{"formula": "rock-salt magnesium oxide", "case": "Mg-site Au (AuMg), most stable configuration of each charge state", "xc": "r²SCAN", "remark": "the spin is unsure; the supercell may bias an open shell's anisotropy; not checked against measurements", "isotropic elastic dipole in charge state +1 with the Fermi level at the VBM (positive for lattice expansion) [eV]": 8.4}
{"formula": "m-hafnium oxide", "case": "B interstitial defect (Bᵢ), net magnetization 0 μB (q = +3), 1 μB (q = +2), metastable geometry for q = +3", "xc": "DD-r²SCAN", "remark": "one charge is never the lowest (negative U); the host also self-traps holes; from an extrapolated curve; such barriers missed their lab check, and real ones can be far lower", "Marcus barrier height for hole trapping at the defect with charge +2 [eV]": 0.83}
{"formula": "am-InGaZnO₄", "case": "In atom (neighbours O at 2.14, 2.17, 2.18, 2.18, 2.19 and 2.29 Å; nearest metal In at 3.22 Å; 3.72 Å from the defect) at interstitial H (charge 0; as H on metal; nearest metals Zn at 1.9 Å, In at 2.7 Å, Ga at 2.9 Å, Ga at 3.2 Å and In at 3.2 Å)", "xc": "HSE06 on r²SCAN geometries", "remark": "a learned potential made the glass; the structure isn't a minimum in HSE06; this form is never the stable one in HSE06", "l = 0 component of the spin population in the atom's PAW augmentation sphere [electrons]": -0.001, "p-orbital spin population in the atom's PAW sphere [electrons]": -0.001, "nd↑ − nd↓ in the atom's PAW sphere [electrons]": 0.001}
{"formula": "surface dissociation step CH₃CH₂CH₃* + * → CH₃CH₂CH₂* + H* on N/Ti-terminated TiN(100)", "xc": "RPBE//rev-vdW-DF2", "Ea,app (from the gas-phase reactant) [eV]": 2.00}
{"formula": "(110) face of GaAs with no preadsorbed species", "case": "etch step HBr(g) → Br (on 1 Ga) + H (on 1 As) (HBr splitting its H-Br bond, starting over Ga and As), 1.35 nm² slab model", "xc": "r²SCAN+rVV10", "remark": "its k-points omit Γ, so the gap may be too wide", "highest occupied level of the slab relative to the vacuum level before reaction [eV]": -5.55, "energy of the lowest unoccupied state of the initial slab, referenced to vacuum [eV]": -3.86}
{"formula": "the gas-phase dissociation CH2FCF2 → CH2FCF + F", "case": "parent molecule: 1,1,2-trifluoroethyl radical", "xc": "PBE0-D3(BJ)//ωB97X-D3(BJ)", "remark": "not checked against measurements", "BDE(0 K) [eV]": 4.79}
{"formula": "the gas-phase ion-pair formation e⁻ + Zr(allyl)Cl3 → ZrCl3⁻ + allyl⁺ + e⁻", "xc": "B2GP-PLYP-D3(BJ)//ωB97X-D3(BJ)", "remark": "not checked against measurements; a ground state's spin is unsure; spin-contaminated", "0 K thermochemical threshold energy [eV]": 9.52}
{"formula": "methylated a-SiO₂ slab modeling SiOCH, bearing 2.8 Si-CH₃ groups and 1.4 OH groups per nm²", "case": "reaction O-H* + Ru(acac)2(CO)2 → O-Ru(acac)(CO)2* + Hacac (Ru(acac)2(CO)2 = bis(acetylacetonato)dicarbonylruthenium) at a full inhibitor layer of (dimethylamino)trimethylsilane (bound by SiMe3(NMe2) + H* → SiC3H9* + C2H7N; 0.7 per nm²), 1.45 nm² periodic slab, gas held at 10 Pa", "xc": "transition-state theory on optB88-vdW//r²SCAN+rVV10", "remark": "not checked against measurements; from a constrained structure, not a true saddle; one patch of a glass that a learned potential made; the slab may have a lower form; the top may be a constrained point on the way into the layer; with estimated vibrations", "log₁₀ of the net reaction rate per surface site (s⁻¹) at 150 °C, side reactions ignored": -15.3, "log₁₀ of the net reaction rate per surface site (s⁻¹) at 250 °C, side reactions ignored": -12.8, "log₁₀ of the net reaction rate per surface site (s⁻¹) at 350 °C, side reactions ignored": -11.3}
{"formula": "reaction of adsorbed H₂ with adsorbed F to give adsorbed HF and adsorbed H on the (110) surface of RhAl terminated by both Al and Rh", "xc": "harmonic transition-state theory on RPBE//rev-vdW-DF2", "log10 of the forward reaction rate per site in s⁻¹ at unit coverages and 200 °C": 5.9, "log10 of the forward reaction rate per site in s⁻¹ at unit coverages and 300 °C": 7.1, "log10 of the forward reaction rate per site in s⁻¹ at unit coverages and 400 °C": 7.9, "log₁₀(k_−1/s⁻¹), reverse step, per site with θ = 1 for each reacting adsorbate, T = 300 °C": 10.6}
{"formula": "palladium boride Pd₃B", "sg": "Pnma", "case": "r2SCAN-relaxed structure, c < a < b", "xc": "HSE06 + Boltzmann transport with a constant mean free path", "remark": "the same calculation in r2SCAN missed its lab check", "1/(e·abs(mean RH)) at 295 K [×10²² cm⁻³]": 5.25, "μH/λ at 295 K (mean free path λ in nm) [cm²/Vs]": 0.909}
{"formula": "free-standing rutile (P42/mnm) GeO₂(101) slab with 4 cation layers", "case": "without adsorbed species", "xc": "PBEsol on r²SCAN+rVV10 geometries", "remark": "not checked against measurements", "surface formation energy (mean of both faces) [J/m²]": 1.60, "relative energy with respect to the bulk rutile phase (P42/mnm) [meV per cation]": 579.2, "magnitude of the vacuum-level offset between the two faces [eV]": 0.00}
{"formula": "the reaction cyclo[C(C(C)(CH3))CCC(C)CHCH]* → CH3C(C)C(CC)CHCHCC* on Ru(0001)", "xc": "r²SCAN+rVV10//rev-vdW-DF2", "remark": "the same calculation in rev-vdW-DF2 missed its lab check", "transition-state energy relative to the adsorbed reactant [eV]": 0.86}
{"formula": "manganese-doped HfO₂ in the polar Pca2_1 phase, Mn on 9.38% of cation sites with compensating V_O on 4.69% of O sites", "case": "cell and ions relaxed to zero stress, single Hf₂₉Mn₃O₆₁ SQS cell, single-domain state, 1 along the long axis, 3 along P measured from the fluorite phase", "xc": "GGA-PBEsol", "remark": "not checked against measurements; the polar phase is strongly distorted", "elastic tensor component C11 [GPa]": 306, "elastic tensor component C22 [GPa]": 367, "elastic tensor component C33 [GPa]": 382, "elastic tensor component C23 [GPa]": 123, "elastic tensor component C13 [GPa]": 96, "elastic tensor component C12 [GPa]": 117}
{"formula": "diamond-cubic germanium", "sg": "Fd3̄m", "case": "Cu on a lattice site (CuGe), q = -3, no scattering by free electrons or holes", "xc": "r²SCAN + T-matrix and Boltzmann transport", "remark": "this method missed its lab check on dopants that give free carriers; sensitive to a small gap between the defect's levels", "lattice thermal conductivity κL (300 K, 1e17 defects/cm³) [W/(m K)]": 60.3, "lattice thermal conductivity at 300 K for a defect concentration of 1 × 10¹⁸ cm⁻³ [W/(m K)]": 59.9, "lattice thermal conductivity at 300 K for a defect concentration of 1 × 10¹⁹ cm⁻³ [W/(m K)]": 56.0, "lattice thermal conductivity at 300 K for a defect concentration of 1 × 10²⁰ cm⁻³ [W/(m K)]": 40.0, "lattice thermal conductivity at 300 K for a defect concentration of 1 × 10²¹ cm⁻³ [W/(m K)]": 18.0}
{"formula": "amorphous In-Ga-Zn oxide (In:Ga:Zn = 2:1:1)", "case": "O atom (neighbours Ga at 1.85 Å (which has 5 O), Zn at 2.10 Å (4 O), Zn at 2.10 Å (4 O), In at 2.17 Å (6 O); 2.37 Å from the defect) at interstitial H (charge -1; as H on metal; nearest metals In at 1.8 Å, Zn at 1.9 Å, Zn at 1.9 Å, Zn at 2.3 Å and Ga at 3.2 Å)", "xc": "LAK on r²SCAN geometries", "remark": "such values missed their lab check; a learned potential made the glass; usually not the lowest form at this charge", "¹⁷O quadrupole coupling constant (C_Q) [MHz]": 3.22, "quadrupolar asymmetry parameter ηQ": 0.67}
{"formula": "polar orthorhombic (Pca21) HfO₂ with Si on 6.25% of the cation sites", "case": "(111) film with εxx = εyy = -2% in the film plane, one Hf₃₀Si₂O₆₄ SQS supercell, homogeneous reversal, former spacer layers carrying the polarization afterwards and former polar layers acting as spacers", "xc": "r²SCAN+rVV10", "mean anion–cation relative displacement [Å]": 0.463, "effective charge of an anion over its travel [e]": -1.92}
{"formula": "a-In–Ga–Zn–O with cation ratio In:Ga:Zn = 2:3:1", "case": "Zn atom (bonded to 4 O; 3.10 Å from the defect) at an O vacancy holding two H (charge 0; as two H on metals; the missing O was bonded to 1 In and 2 Ga; nearest metals Ga at 1.8 Å, In at 2.1 Å, Ga at 2.5 Å, Zn at 3.3 Å and Ga at 3.4 Å)", "xc": "LAK on r²SCAN geometries", "remark": "such values missed their lab check; a learned potential made the glass", "⁶⁷Zn C_Q [MHz]": -23.7}
{"formula": "the gas-phase reaction Ta(CF3)Cl4 → Ta(CF3)Cl3 + Cl", "xc": "r²SCAN-D4//PBE0-D3(BJ)", "bond-breaking enthalpy at 298 K [kJ/mol]": 376.1}
{"formula": "the transition state of the gas-phase ligand exchange SiHCl3 + Al(CH3)3 → SiHCl2CH3 + Al(CH3)2Cl", "case": "singlet path", "xc": "ωB97X-D3(BJ)", "r_Si–Cl (breaking bond) [Å]": 2.29, "Si-Cl Mayer bond order (breaking bond)": 0.68, "r_Al–C (breaking bond) [Å]": 2.20, "Al-C Mayer bond order (breaking bond)": 0.42, "r_Si–C (forming bond) [Å]": 2.04, "Mayer bond order of the developing silicon–carbon bond": 0.83}
{"formula": "zinc and tantalum co-doped AlN, hexagonal BN-like polymorph with planarity enforced, 8.33% and 4.17% of cation sites respectively", "case": "fully relaxed, single Al₄₂Zn₄Ta₂N₄₈ SQS", "xc": "LDA", "remark": "not checked against measurements", "relative energy with respect to the wurtzite phase [meV per formula unit]": 175.5}
{"formula": "ruthenium aluminide", "sg": "Pm3̄m", "case": "Ga substituting for Al at the unstable stacking fault for [001] slip on the (110) plane", "xc": "RPBE on r²SCAN geometries", "remark": "not checked against measurements; the straight path's top, though a path that relaxes sideways is lower", "segregation energy at the site closest to the fault plane (negative = bound) [eV]": -0.136}
{"formula": "the gas-phase dissociative ionization e⁻ + TaI3 → TaI2⁺ + I + 2 e⁻", "xc": "r²SCAN-D4//ωB97X-D3(BJ)", "remark": "not checked against measurements; includes a large, rough spin-orbit shift; a ground state's spin is unsure", "0 K thermochemical threshold energy [eV]": 10.69}
{"formula": "short-circuited Pt(111)/wurtzite Zn₀.₆₇Mg₀.₃₃O(0001)/Pt(111) capacitor", "case": "8 cation planes thick, ordered alloy with zigzag chains of the rarer cation, fcc Pt strained to fit the film, abrupt single-domain model, at the interface that the polarization points away from", "xc": "r²SCAN+rVV10", "remark": "not checked against measurements", "distance between the film's outermost cation plane and the first electrode plane [Å]": 2.68, "buckling of the interfacial electrode plane [Å]": 0.26, "net charge of the nearer electrode half by Bader partitioning, normalised to interface area [e/nm²]": 1.77, "average Bader charge per O atom in the film's outermost O layer [e]": -1.23, "signed distance from the film's outermost cation plane to its outermost oxygen atom (outward positive) [Å]": 0.55}
{"formula": "palladium", "sg": "Fm3̄m", "case": "N hopping between interstitial positions", "xc": "r²SCAN+rVV10 on rescaled r²SCAN geometries", "remark": "the same calculation in r2SCAN missed its lab check on diffusivities; run without spin, though r2SCAN would give the crystal moments", "classical energy barrier to three-dimensional migration (no ZPE) [eV]": 0.99, "Em for 3D diffusion (incl. r2SCAN ZPE) [eV]": 0.99}
{"formula": "clean Si(001) 2×1", "case": "reaction H2S(g) → SH* + H* (dissociative adsorption) at neighbouring atoms of two dimers in one row (bare Si and bare Si), lateral cell area of 2.36 nm²", "xc": "r²SCAN+rVV10", "ΔE_ZPE of adsorption, prior to reaction [eV]": 0.08, "ΔZPE of reaction (separated reactants → product) [eV]": 0.08}
{"formula": "amorphous MoO₃ with 4.1 OH/nm² (model of the native oxide on Mo)", "case": "reaction MoCl5 → MoCl4* + Cl*, slab cell with a surface area of 1.46 nm²", "xc": "optB88-vdW//r²SCAN+rVV10", "remark": "r2SCAN+rVV10 missed its lab check on barriers; from a constrained structure, not a true saddle; one patch of a glass that a learned potential made", "activation barrier from the adsorbed state [eV]": 0.32, "transition-state energy referenced to the reactants at infinite separation [eV]": -0.88}
{"formula": "intermetallic La₂MgCu₂", "sg": "P4/mbm", "case": "geometry optimized at the r²SCAN level", "xc": "r²SCAN + Boltzmann transport with a constant mean free path", "remark": "this method missed its lab check", "1/(e·abs(mean RH)) at 295 K [×10²² cm⁻³]": 3.62, "μH/λ at 295 K (mean free path λ in nm) [cm²/Vs]": 1.07}
{"formula": "reaction Ti(C6H6)2(g) + 3/2 [Al(N(CH3)2)3]2(g) → Al3Ti(s) + 2 C6H6(g) + 9 CH3NCH2(g) + 9/2 H2(g)", "xc": "ωB97M(2) with measured sublimation enthalpies and rev-vdW-DF2's formation energy of the solid", "remark": "the same calculation in ωB97M-V missed its lab check", "ΔH_rxn(298 K) [eV]": 14.11}
{"formula": "V_O with 2 added H near the a-Al₂O₃/a-InGa₃Zn₂O₈ interface", "case": "z = 0.4 Å into amorphous Al₂O₃, with z = 0 at interface 2", "xc": "r²SCAN", "remark": "one site in one model; one charge is only metastable; the passivant doesn't stay bonded at the defect; includes a wider rearrangement of the stack; an unsure charge correction; the same calculation in HSE06 missed its lab check", "trap energy ET − EV for the +4/+2 transition, with respect to the a-InGa₃Zn₂O₈ valence band [eV]": 1.81}
{"formula": "unsupported 6-cation-layer ZrO₂ (010) slab cleaved from the monoclinic P21/c phase", "case": "with 2 adsorbed HF per face in a 27 Å² surface unit cell", "xc": "HSE06 on r²SCAN+rVV10 geometries", "remark": "this method missed its lab check; sensitive to the arrangement of H; the k-mesh can miss a band edge", "ionisation energy from the bulk band edge (mean of both faces) [eV]": 8.38}
{"formula": "clean Ta(110)", "case": "O atom (in C8H10O2Ru; bonded to C, and to 3 Ta of the surface; one of 2 alike) of the adsorbed product of the step Ru(dmbd)(CO)3 → Ru(dmbd)(CO)2* + CO* (dmbd = 2,3-dimethylbutadiene), adsorbate coverage of 0.81 per nm²", "xc": "r²SCAN+rVV10", "remark": "the product may have lower forms", "bond length d(O-C) [Å]": 1.39, "d_min(O_ads–Ta_surf) [Å]": 2.23, "max. O-Ta bond length (adsorbate-substrate) [Å]": 2.29, "height h above the top non-H atom of the adsorbate-free slab [Å]": 1.4}
{"formula": "CH₃C(O)CHCC* → CH₂C(O)CHCC* + H* on the Si-terminated CoSi₂(111) surface", "xc": "r²SCAN+rVV10//rev-vdW-DF2", "remark": "the same calculation in rev-vdW-DF2 missed its lab check; the surface itself rearranges", "transition-state energy relative to the adsorbed reactant [eV]": 1.25}